First-principles data

crystal, case, method, remark, result
pristine Ru(0001), "C atom (bonded to H and 2 C, and to 2 Ru of the surface; one of 3 alike) of intact adsorbed Mo(C6H6)2, 0.99 nm⁻² coverage", r2SCAN ΔSCF on r2SCAN+rVV10 geometries, "not checked against measurements; partly dissociated, with a bond stretched by over 18%; at best metastable, as a reacted form is lower", "core-level C 1s binding-energy shift (relative to C bonded to H, 2 C and Mo in gaseous Mo(C6H6)2, after adding the adsorbate-free surface's work function) -0.09 eV; initial-state part of the C 1s shift (relative to C bonded to H, 2 C and Mo in gaseous Mo(C6H6)2, after adding the adsorbate-free surface's work function) 2.41 eV; final-state (screening) part of the C 1s shift (relative to C bonded to H, 2 C and Mo in gaseous Mo(C6H6)2, after adding the adsorbate-free surface's work function) -2.50 eV"
bare monoclinic HfO2(-111), "C atom (in C9H24HfN3; bonded to 3 H and N; C-N 1.48 Å; one of 2 alike) of the adsorbed product of the step Hf(NEtMe)4 → Hf(NEtMe)3* + NEtMe*, coverage 0.76 per nm²", PBEsol ΔSCF on r2SCAN+rVV10 geometries, not checked against measurements; the product may have lower forms, core-level C 1s binding-energy shift (relative to C bonded to 3 H and N in gaseous Hf(NEtMe)4) -0.02 eV
Si, "C in an interstitial position adjacent to As at a substitutional site (C(i)–As(Si)), charge -1, atom: C with 2 Si at 1.81 to 1.82 Å and 1 As at 1.88 Å, part of the defect", HSE06 ΔSCF on r2SCAN geometries, such values missed their lab check; one k-point can split like atoms by about 0.3 eV, core-level C 1s binding-energy shift (relative to C on Si's site at charge 0) -2.71 eV
α-cristobalite SiO2(101) with 4.9 single silanols per nm², "C atom (in a molecule with no bond to the surface; bonded to 3 H and O) of intact adsorbed Hf(MeCp)2Me(OMe), coverage 0.61 per nm²", PBEsol ΔSCF on r2SCAN+rVV10 geometries, not checked against measurements, core-level C 1s binding-energy shift (relative to C bonded to 3 H and O in gaseous Hf(MeCp)2Me(OMe)) -0.20 eV
pristine Ir(111), "C atom (in C2H6B; bonded to 3 H and B, and to Ir of the surface) of reacted BMe3 (split into C2H6B (on Ir) and CH3 (on Ir)), 0.98 nm⁻² coverage", RPBE ΔSCF on r2SCAN+rVV10 geometries, not checked against measurements; other products may be lower, "core-level C 1s binding-energy shift (relative to C bonded to 3 H and B in gaseous BMe3, after adding the adsorbate-free surface's work function) -1.00 eV"
pristine Mo(110), "C atom (in C4H9S; bonded to 3 H and C) of reacted BuSH (split into C4H9S (on Mo) and H (on Mo)), 0.89 nm⁻² coverage", PBEsol ΔSCF on r2SCAN+rVV10 geometries, not checked against measurements; other products may be lower; the hole is probably overscreened in this small cell, "core-level C 1s binding-energy shift (relative to C bonded to 3 H and C in gaseous BuSH, after adding the adsorbate-free surface's work function) -1.24 eV"